Computed values

[PET-OMat-S (machine-learned potential)] Cd4Mg2TeSe5 (P1, #1): ΔHf = -0.8 eV/atom
[DFT (PBEsol)] SnIn2S (I-42d, #122): ΔHf = -0.2 eV/atom
[DFT (PBEsol)] HgPb5Te6 (C2/m, #12): ΔHf = -0.3 eV/atom
[PET-OMAD-S (machine-learned potential)] PdTaTe2 (P2_1/c, #14) (remark: doubtful: it includes the strain energy of another functional's geometry): ΔHf = -0.4 eV/atom
[DFT (PBEsol)] ZrTaW4 (P63mc): ΔHf = 0.0 eV/atom
[HSE06 hybrid DFT] Nb3TiC3 (R3m, #160) (remark: doubtful: it includes the strain energy of another functional's geometry): ΔHf = -0.7 eV/atom
[rVV10] Al2Ag2SSe3 (C2, #5) (remark: doubtful: it includes the strain energy of another functional's geometry): ΔHf = -0.7 eV/atom
[r2SCAN meta-GGA] Hg4Se3S (Cm): ΔHf = -0.2 eV/atom
[r2SCAN meta-GGA] MgZr2N (R3m): ΔHf = -1.0 eV/atom
[PET-OMAD-S (machine-learned potential)] Al2InBAs4 (R3m, #160): ΔHf = -0.1 eV/atom
[MACE-MPA-0 (machine-learned potential)] Sn3Te2S4, nanosheet: ΔHf = -0.3 eV/atom
[r2SCAN meta-GGA] PtNiCo8Ir4 (C2, #5): ΔHf = 0.0 eV/atom